1. ordered W0.5Mo0.5N [Pmm2, No. 25]: GGA-PBEsol density of states within about 0.2 eV of the Fermi level 0.517 states/eV per atom
2. WTe2 [Pmn21, No. 31], two-dimensional crystal, 2-layer slab: LDA (remark: doubtful) density of states within about 0.2 eV of the Fermi level 0.195 states/eV per atom
3. PtAgCu2 [Pmm2, No. 25], (110) slab, film thickness 8.8 Å: r²SCAN (remark: doubtful) density of states within about 0.2 eV of the Fermi level 0.384 states/eV per atom
4. GaSe [P63/mmc, No. 194], (10-10) slab, film thickness 13.0 Å: GGA-PBE density of states within about 0.2 eV of the Fermi level 0.357 states/eV per atom
5. TiW2CN2 [P-6m2, No. 187], (11-20) slab, film thickness 8.6 Å: r²SCAN density of states within about 0.2 eV of the Fermi level 0.497 states/eV per atom
6. HfSi [P63/mmc], (10-10) surface, 12.8 Å film: GGA-PBEsol (remark: doubtful) density of states within about 0.2 eV of the Fermi level 0.296 states/eV per atom
7. NiSi2P3 [Imm2, No. 44], (010) slab, film thickness 11.1 Å: r²SCAN density of states within about 0.2 eV of the Fermi level 0.396 states/eV per atom
8. CuInSe2 [R3m, No. 160]: r²SCAN density of states within about 0.2 eV of the Fermi level 0.084 states/eV per atom
9. WMo2CrN4 [P-3m1]: GGA-PBE density of states within about 0.2 eV of the Fermi level 0.462 states/eV per atom
10. TiHfCN [R3m]: vdW-DF-cx density of states within about 0.2 eV of the Fermi level 0.293 states/eV per atom, mean Fermi velocity 6.786 10⁵ m/s
11. Co2PtSi6 [P-3m1, No. 164], (10-10) slab, film thickness 9.9 Å: r²SCAN (remark: doubtful) density of states within about 0.2 eV of the Fermi level 0.383 states/eV per atom
12. Si2CGe [R3m], (11-20) surface, 8.4 Å film: GGA-PBEsol density of states within about 0.2 eV of the Fermi level 0.284 states/eV per atom
13. Ga2AuBi3 [P6/mmm, No. 191], (11-20) slab, film thickness 8.2 Å: GGA-PBE (remark: doubtful) density of states within about 0.2 eV of the Fermi level 0.400 states/eV per atom
14. ordered Zr0.5Ti0.5Si [Pmn21, No. 31]: r²SCAN density of states within about 0.2 eV of the Fermi level 0.266 states/eV per atom
15. RhPb2 [I4/mcm, No. 140], (101) slab, film thickness 6.6 Å: GGA-PBEsol density of states within about 0.2 eV of the Fermi level 0.554 states/eV per atom
16. ZrTaN2 [P-6m2, No. 187], (11-20) slab, film thickness 9.2 Å: GGA-PBE density of states within about 0.2 eV of the Fermi level 0.523 states/eV per atom
17. IrCo4 [C2/m], (100) surface, 7.3 Å film: revPBE density of states within about 0.2 eV of the Fermi level 1.343 states/eV per atom, spin polarisation near the Fermi level -49.36 %, largest spin moment on one atom 1.865 μB
18. NaAlGe [P4/nmm, No. 129], (100) slab, film thickness 8.4 Å: GGA-PBE (remark: doubtful) density of states within about 0.2 eV of the Fermi level 0.120 states/eV per atom
19. ScCd3 [P63/mmc, No. 194], (0001) slab, film thickness 12.0 Å: rev-vdW-DF2 density of states within about 0.2 eV of the Fermi level 0.586 states/eV per atom
20. InAl3 [P63/mmc], (0001) surface, 10.3 Å film: AM05 (remark: doubtful) density of states within about 0.2 eV of the Fermi level 0.553 states/eV per atom
21. NiCu2 [Immm], (010) surface, 14.1 Å film: r²SCAN density of states within about 0.2 eV of the Fermi level 0.687 states/eV per atom
22. ordered CdS0.5Se0.5 [P4/mmm, No. 123], (110) slab, film thickness 8.3 Å: LDA density of states within about 0.2 eV of the Fermi level 0.169 states/eV per atom
23. ordered Ta0.5Nb0.5WMo [Amm2, No. 38], (010) slab, film thickness 6.8 Å: GGA-PBEsol density of states within about 0.2 eV of the Fermi level 0.952 states/eV per atom
24. Zr2Si [I4/mcm, No. 140], (101) slab, film thickness 8.2 Å: GGA-PBEsol density of states within about 0.2 eV of the Fermi level 0.885 states/eV per atom
25. ordered Ti0.5Zr0.5C [P4/mmm, No. 123], (110) slab, film thickness 6.8 Å: r2SCAN+D3(BJ)-ATM density of states within about 0.2 eV of the Fermi level 0.223 states/eV per atom
26. BaMgGe, thin (100)-oriented layer, approximately 12 Å thick: GGA-PBE (remark: doubtful) density of states within about 0.2 eV of the Fermi level 0.279 states/eV per atom
27. Ti2TaAl3 [Pmmm, No. 47], (110) slab, film thickness 6.9 Å: GGA-PBEsol density of states within about 0.2 eV of the Fermi level 1.023 states/eV per atom
28. CoNiAl2 [P4/mmm], (110) surface, 4.0 Å film: r²SCAN (remark: doubtful) density of states within about 0.2 eV of the Fermi level 0.695 states/eV per atom
29. Mo, thin (111)-oriented layer, thickness ≈ 8 Å, Fe substituted for the outermost Mo: GGA-PBEsol density of states within about 0.2 eV of the Fermi level 0.732 states/eV per atom, spin polarisation near the Fermi level -12.26 %, largest spin moment on one atom 2.251 μB
30. RuCoAl2 [P4/mmm, No. 123]: LDA density of states within about 0.2 eV of the Fermi level 0.598 states/eV per atom, mean Fermi velocity 3.771 10⁵ m/s
31. TiMoSi4 [F222, No. 22], (110) slab, film thickness 4.0 Å: LDA density of states within about 0.2 eV of the Fermi level 0.613 states/eV per atom
32. Ti2MoAl [Fm-3m, No. 225], (110) slab, film thickness 6.7 Å: GGA-PBEsol density of states within about 0.2 eV of the Fermi level 1.115 states/eV per atom